## α-cristobalite SiO2(101) with 4.9 Si-CH3 per nm², recoil ejection of O from the surface, oxygen at a depth of 2.45 Å from the slab's highest atom, attached through 2 O–Si bonds, recoiling perpendicularly outward, 0 K, 1.63 nm² cell
r²SCAN molecular dynamics results
remark: not checked against measurements
threshold recoil energy E_th: 11.6 eV
ratio of threshold recoil energy to frozen-atom removal energy: 1.22

## hydroxylated monoclinic HfO2(001), with 7.6 bridging OH per nm², recoil ejection of OH from the surface, kick along the outward normal to the group OH as a whole, which has 2 O-Hf bonds to the surface and whose O lies 0.51 Å below the highest atom, 1.06 nm² cell at 0 K
r²SCAN molecular dynamics results
remark: not checked against measurements; the threshold for a recoil of one of its atoms alone could be quite different
threshold recoil energy E_th: 7.63 eV
ratio of threshold recoil energy to frozen-atom removal energy: 1.25

## Si(100)-(2×1), with one H on each dimer atom, recoil ejection of SiH from the surface, kick 25° from the outward normal at a random open azimuth to the group SiH as a whole, which has 3 Si-Si bonds to the surface and whose Si lies 1.39 Å below the highest atom, 1.18 nm² cell at 0 K
r²SCAN molecular dynamics results
remark: this method missed its lab check on differences between elements' cohesive energies
threshold recoil energy E_th: 9.19 eV
ratio of threshold recoil energy to frozen-atom removal energy: 1.30

## (110) surface of copper, initially bare, with 8.4 chlorine atoms added per square nanometer, recoil ejection of Cl from the surface, Cl knocked outward at 0° to the surface normal, no atom higher, 2 Cl-Cu bonds to the substrate, 0.72 nm² supercell at 0 K
r²SCAN molecular dynamics results
remark: this method missed its lab check on differences between elements' cohesive energies
threshold recoil energy E_th: 3.86 eV
ratio of threshold recoil energy to frozen-atom removal energy: 1.10

## Si0.5Ge0.5(100)-(2×1):H surface (initially one H per dimer atom) with HCl added at a coverage of 2.4 nm⁻², recoil ejection of GeH2 from the surface, whole GeH2 group kicked along the outward surface normal, 2 Ge–Ge bonds to the surface, group's Ge atom 3.11 Å below the topmost atom, 1.22 nm² cell, 0 K
r²SCAN molecular dynamics results
remark: not checked against measurements
threshold recoil energy E_th: 5.04 eV
ratio of threshold recoil energy to frozen-atom removal energy: 1.19